[PET-OMat-S (machine-learned potential)] AuBiSn (space group P3m1), (11-20) face, 8.4 Å film: γ_surf = 0.48 J/m^2
[SevenNet-l3i5+D3(BJ) (machine-learned potential)] GaP (gallium monophosphide) (space group P42/mnm), (100) face, 13.3 Å film: γ_surf = 0.65 J/m^2 [experiment: GaP (F-43m): surface energy = 2.6 J/m² (single crystal, (100) face, indentation bend fracture)]
[PET-MAD-S 1.6+D3(BJ) (machine-learned potential)] Ba2Se3 (space group I41md), (110) surface, 10.7 Å film: γ_surf = 0.54 J/m^2
[HSE06 hybrid DFT] Zr4Mn (space group I4/m), (110) surface, 11.0 Å film (remark: doubtful: it includes the strain energy of another functional's geometry): γ_surf = 1.61 J/m^2
[r2SCAN+SOC] FrH2Na (space group P4/nmm), (100) face, 4.5 Å film: γ_surf = 0.22 J/m^2
[r2SCAN+rVV10] PbSe (space group P63/mmc), (10-10) surface, 14.6 Å film: γ_surf = 0.44 J/m^2
[HSE06 hybrid DFT] BiInSe3 (space group Pnma), (100) face, 9.8 Å film: γ_surf = 0.22 J/m^2
[vdW-DF2] MoNiP (space group Pnma), (010) surface, 10.9 Å film (remark: doubtful: it includes the strain energy of another functional's geometry): γ_surf = 1.42 J/m^2
[mBEEF] LaPt3Sb (space group I4mm), (100) face, 12.5 Å film (remark: doubtful: it includes the strain energy of another functional's geometry): γ_surf = 0.98 J/m^2
[HSE06 hybrid DFT] η-AuSn4 (space group Ccce), (100) face, 6.6 Å film (remark: doubtful: it includes the strain energy of another functional's geometry): γ_surf = 0.43 J/m^2
[SevenNet-0 (machine-learned potential)] N2PU2 (space group P-3m1), (10-11) face, 5.8 Å film: γ_surf = 1.72 J/m^2
[PET-OMAD-S (machine-learned potential)] ordered Cd0.5Hg0.5Te (space group Pnma), (100) face, 11.6 Å film: γ_surf = 0.18 J/m^2
[PBEsol+SOC] PrAsO4 (praseodymium orthoarsenate) (space group I41/a), (001) face, 5.7 Å film: γ_surf = 0.72 J/m^2
[r2SCAN meta-GGA] Ta6Ru7 (space group R-3m), (10-11) surface, 4.4 Å film: γ_surf = 2.82 J/m^2
[HSE06 hybrid DFT] PdSn (space group Pnma), (110) surface, 9.9 Å film (remark: doubtful: it includes the strain energy of another functional's geometry): γ_surf = 1.16 J/m^2
[r2SCAN meta-GGA] IrNiSrZn (space group R3m), (11-20) face, 6.3 Å film: γ_surf = 1.44 J/m^2
[GGA-PBEsol] C3NbTa2 (space group P-3m1), (10-10) face, 8.2 Å film: γ_surf = 3.66 J/m^2
[r2SCAN meta-GGA] CrCdO6I (space group P312), (11-20) surface, 10.2 Å film (remark: not the ground state): γ_surf = 0.76 J/m^2
[GGA-PBEsol] Co4MnNi8 (space group C2/m), (100) face, 3.9 Å film: γ_surf = 2.92 J/m^2
[PET-OMAD-S (machine-learned potential)] Mo4Ta4W3 (space group C2/m), (100) face, 14.3 Å film: γ_surf = 3.24 J/m^2
[GGA-PBEsol] Cu2V (space group P6/mmm), (10-10) face, 10.7 Å film: γ_surf = 2.67 J/m^2
[r2SCAN meta-GGA] Cd4MnS4Se (space group I-4), (100) face, 9.2 Å film: γ_surf = 0.69 J/m^2
[optB86b-vdW] Sc2AsS (space group R-3m), (11-20) surface, 13.1 Å film (remark: doubtful: it includes the strain energy of another functional's geometry): γ_surf = 1.42 J/m^2
[HSE06 hybrid DFT] ordered Hg0.25Zn0.75S0.75Se0.25 (space group R3m), (11-20) face, 7.8 Å film: γ_surf = 0.30 J/m^2